PBE0-D3(BJ) gives the gas-phase reaction AlMeCl2(CO) → AlMeCl2 + CO (remark: this method missed its lab check) a bond dissociation enthalpy, ΔH_298 of 43.8 kJ/mol and an entropy change of the reaction at 298 K and 1 bar of 134 J/(mol K).

ωB97M-V//r2SCAN+rVV10 gives HCOOH adsorbed on bare rutile SnO2(110) (coverage 0.78 per nm², intact) (remark: depends on the slab's thickness; at best metastable, as a reacted form is lower in r2SCAN+rVV10) an adsorption energy E$_{ads}$ (negative = exothermic) of -1.53 eV.

HSE06 + Boltzmann transport with a constant mean free path gives cubic Ni$_{2}$Zn$_{3}$Ge in Fd-3m (r2SCAN-relaxed structure) (remark: the same calculation in r2SCAN missed its lab check) a low-field Hall coefficient R$_{0}$ at T = 295 K of 2.15 ×10⁻¹⁰ m³/C.

PBEsol ΔSCF on r2SCAN+rVV10 geometries gives a C atom (in a molecule with no bond to the surface; bonded to 2 O and C) of intact adsorbed tBuCOOH on amorphous SiO$_{2}$ with 4.1 OH groups/nm² (adsorption density 0.69 nm⁻²) (remark: not checked against measurements; one small patch, and a learned potential made the glass; the surface is metastable, as it has a lower form; less sure, as electrons probably drifted into a level that the hole pulls down) a core-level C 1s binding-energy shift (relative to C bonded to 2 O and C in gaseous tBuCOOH) of 0.05 eV.

LDA predicts that wurtzite ZnO with uncompensated vacancies on 2.08% of the O sites (stress-free, Zn48O47 cell) (remark: the same calculation in HSE06 missed its lab check) has a calculated bandgap energy (counting any defect levels) of 1.31 eV.

r²SCAN predicts that Cu_i at the As core of the Lomer edge dislocation in cubic GaAs in F-43m (Burgers vector 1/2⟨110⟩, line along ⟨110⟩, glide plane (001), core structure: 5/7 ring, one defect per 16.0 Å of line) (remark: this method missed its lab check in Si; includes the potential of a charged line, which depends on the cell; the crystal between the cell's cores is strongly sheared) has a binding energy to the dislocation (positive = attractive) at a Fermi level 0.24 eV above the VBM of 0.15 eV and a binding energy to the dislocation (positive = attractive) at a Fermi level 0.37 eV above the VBM of 0.26 eV.

transition-state theory on rev-vdW-DF2//r2SCAN+rVV10 gives the reaction Ru(EtCp)2 → C14H17Ru* + H* (by C-H scission; Ru(EtCp)2 = bis(ethylcyclopentadienyl)ruthenium) at a full inhibitor layer of hexafluoroacetylacetone (enol) (bound by Hhfac → C5HO2F6* + ½ H2; 2.5 per nm²) on bare Ru(0001) (1.57 nm² cell, gas at 10 Pa) (remark: not checked against measurements; assumes that the H is carried off; the inhibitors move aside, over an unknown barrier; with estimated vibrations) a log10 of the site-normalized net reaction rate in s⁻¹ at 150 °C, with competing channels neglected of -3.7, a log10 of the site-normalized net reaction rate in s⁻¹ at 250 °C, with competing channels neglected of -3.4 and a log10 of the site-normalized net reaction rate in s⁻¹ at 350 °C, with competing channels neglected of -3.0.

HSE06 gives the F–N complex ($\mathrm{F_{i}}$–$\mathrm{N_{O}}$) in bixbyite In$_{2}$O$_{3}$ (charge -1, spin 1/2, about C1 symmetry, nucleus: O with 4 In at 2.13 to 2.23 Å, 2.87 Å from the atom with the most spin) (remark: a lower, rearranged state exists) a PAW-sphere p spin population of the atom of 0.035 electrons.

ωB97M-V/SMD//B3LYP-D4 with 12 explicit outer waters predicts that the formation of [MoO$_{3}$(C$_{2}$H$_{3}$O$_{2}$)(H$_{2}$O)]⁻ from aqueous [MoO$_{2}$(C$_{2}$H$_{3}$O$_{2}$)(OH)(H$_{2}$O)$_{2}$] with release of H$_{2}$O and H⁺ (ligand, in any protonation state: acetate) (remark: this method missed its lab check; the method's mean absolute error on like measurements is 1.6 log units) has a negative base-10 logarithm of the acid dissociation constant at 25 °C of 3.4 and a Δ$_{r}$G° at 25 °C of 19.4 kJ/mol.

rev-vdW-DF2 predicts that WOCl4 adsorbed on bare RuAl(110) (coverage 1.00 per nm², intact) (remark: at best metastable, as a reacted form is lower in r2SCAN+rVV10) has a length of the shortest adsorbate-to-surface W-Ru bond of 2.72 Å.

r2SCAN molecular dynamics predicts that one impact of a neutral 6.8 eV Xe atom on clean (111) surface of platinum (incident at 30° from the normal, on a line that passes 0.39 Å from Pt at the top and 0.99 Å from Pt 2.3 Å below the top, slab at 0 K) (remark: not checked against measurements; one trajectory, not a mean) has an E$_{kin}$(reflected Xe) of 1.94 eV, a retained energy fraction of reflected Xe of 28.6 %, a final polar angle of the scattered Xe atom relative to the surface normal of 28 degrees and an angle between the incoming and outgoing velocity vectors of the reflected xenon of 124 degrees.

transition-state theory on ωB97M-V//PBE0-D3(BJ) predicts that the gas-phase reaction GaMe2(NHiPr) → GaMe2(NH2) + propene (remark: not checked against measurements) has a log10 of the high-pressure-limit rate constant in s⁻¹ at 200 °C of -19.5, a log10 of the high-pressure-limit rate constant in s⁻¹ at 300 °C of -13.7 and a log10 of the high-pressure-limit rate constant in s⁻¹ at 400 °C of -9.6.

rev-vdW-DF2 gives CH3C(N)NCH2O adsorbed on Cu(111) a d(N_ads–Cu_surf), shortest of 1.93 Å, a d(O_ads–Cu_surf), shortest of 2.02 Å, a C-C bond length of the adsorbed species of 1.51 Å, a longest intra-adsorbate C-N bond length of 1.46 Å and a C–O bond length in the adsorbate of 1.42 Å.

HSE06 on r2SCAN geometries gives a Zn atom (bonded to 3 O; to 4 O without the defect; 1.66 Å from the defect) at an O vacancy (charge 0; the missing O was bonded to 2 In and 1 Zn; nearest metals Zn at 1.7 Å, In at 1.7 Å, In at 2.1 Å, In at 3.2 Å and In at 3.4 Å) in non-crystalline In-Zn oxide of metal composition In:Zn = 1:1 (remark: such values missed their lab check; a learned potential made the glass) a ⁶⁷Zn NQCC (C_Q) of -19.7 MHz.

r2SCAN+rVV10//rev-vdW-DF2 gives NH$_{3}$* → NH$_{2}$* + H* on Ir(111) at a MeCp precoverage of 1.2 nm⁻² (A = 1.61 nm²) (remark: the same calculation in rev-vdW-DF2 missed its lab check on clean surfaces' barriers; the clean surface's cell may differ in width) a coverage-induced shift of the transition-state energy from its clean-surface value, both relative to the gas phase of 0.16 eV.

ωB97M-V//ωB97X-D3(BJ) predicts that the gas-phase dissociative ionization e⁻ + Sb(SiMe3)2 → Sb(SiMe3) + SiMe3⁺ + 2 e⁻ (remark: not checked against measurements) has a 0 K thermochemical threshold energy of 8.63 eV.

RPBE predicts that interstitial O at the tetragonal WSi$_{2}$(110)/Ti-terminated TiN(111) interface (areal solute density 1/0.71 nm⁻², commensurate 4:9 surface cells, θ = 0.2°, ε(TiN) = 1.2%, 0.4%) (remark: the same calculation in r2SCAN missed its lab check; an idealized interface, with no sites tried inside the TiN; the conductor would break within itself first) has a Rice-Wang embrittlement energy per solute atom, signed negative for embrittlers and positive for cohesion enhancers, solute ending up on the TiN fracture surface of -3.05 eV.

optB88-vdW//rev-vdW-DF2 predicts that CH$_{2}$CN on Al/Co-terminated CoAl(110) (remark: the same calculation in rev-vdW-DF2 missed its lab check) has a formation energy relative to CH$_{4}$(g), NH$_{3}$(g) and H$_{2}$(g) of 2.32 eV.

optB88-vdW//rev-vdW-DF2 predicts that loss of one I atom from adsorbed Al(CH$_{3}$)ClI to the surface, forming Al(CH$_{3}$)Cl* and I*, on Al-terminated Al$_{3}$Ti(110) (remark: the same calculation in rev-vdW-DF2 missed its lab check; the top lies below the separated reactants or products) has a forward activation barrier from the adsorbed reactant of 0.03 eV and an E$_{a}$,app (from the gas-phase reactant) of -1.85 eV.

r2SCAN+rVV10 predicts that a shorted capacitor of polar (Pca21) Hf0.5Zr0.5O2 (001) between W(110) electrodes (8 cation planes thick, ordered alloy, bcc W strained to fit the film, abrupt single-domain model, polarization counted from cubic fluorite, with W in place of all the outermost cations and 1 O added for each outermost cation at its top interface, polarized toward the top interface, planes counted from the interface that the polarization points away from) (remark: not checked against measurements) has a Bader charge averaged over the cations in cation plane 7 of 2.65 e and a Bader charge averaged over the cations in cation plane 8 of 2.18 e.

PBEsol ΔSCF on HSE06 geometries gives a Si atom (bonded to 1 O at 1.64 Å and 3 Si at 2.32 to 2.43 Å; 0.6 Å into the Si0.5Ge0.5 from the Si0.5Ge0.5/SiO2 interface at the channel's lower face) in a stack of HfO2/SiO2 on Si0.5Ge0.5(001) strained to Si (remark: atoms' shifts narrowly missed their lab check; one small model of the interface; the alloy is an ordered stand-in; the frozen core made Si's shifts 12% too large in test molecules) a silicon 2p binding energy minus its average over the interior of the Si$_{0.5}$Ge$_{0.5}$ of 0.77 eV, an initial-state contribution to the Si 2p core-level shift relative to the mean line inside the Si$_{0.5}$Ge$_{0.5}$ of 0.35 eV and a final-state screening component of the Si 2p XPS shift from the mean line in the bulk-like region of the Si$_{0.5}$Ge$_{0.5}$ of 0.42 eV.

ωB97M-V/SMD//B3LYP-D4 gives the aqueous oxidation of the Si-Si bond of SiH2(SiH3)-SiH3 (a cluster model of silicon) by H2O2 with F⁻ (3 additional explicit water molecules, 1 M preassociated etchant, stepwise oxidation) (remark: this method missed its lab check) an electronic energy change on forming the reactant complex from the isolated reactants of -21.0 kJ/mol, a relative electronic energy of TS1 (Si–O formation and 2 H transfers, separated reactants taken as zero) of 32.5 kJ/mol, an electronic energy of the intermediate relative to the separated reactants (with the bond whole) of 24.2 kJ/mol, an electronic energy of the second transition state relative to the separated reactants (Si-O forms, Si-Si breaks, O-O breaks and 4 H transfers) of 65.2 kJ/mol and an electronic energy change from the isolated reactants to the product complex of -528.6 kJ/mol.

DD-PBE0 on r2SCAN geometries predicts that an extra Mo atom in amorphous SiOCN with 11% H (mean over cells' lowest sites) (remark: not checked against measurements; the glass is a bond-switching model) has a (+1/0) donor level above the valence band of 3.68 eV.

r²SCAN gives an O atom (bonded to 2 In and 1 Ga; 3.70 Å from the defect) at an O vacancy holding two H (charge 0; as two H on metals; the missing O was bonded to 1 Ga and 3 Zn; nearest metals Zn at 1.7 Å, Zn at 1.9 Å, Zn at 1.9 Å, Ga at 2.4 Å and In at 3.5 Å) in amorphous phase of In-Ga-Zn-O with 1:2:1 cation stoichiometry (remark: not checked against measurements; a learned potential made the glass; includes a lasting rearrangement of the glass; with the core hole its sign may differ) an initial-state chemical shift of the O 1s binding energy from its mean in the defect-free film of -0.53 eV and a defect-induced initial-state shift in the O 1s binding energy of the same atom of -0.41 eV.